Calculated properties

We ran HISS on the (110) surface of K2Pt [Fm-3m] (10.6 Å film) and found that its theoretical minimum direct band gap is 2.250 eV.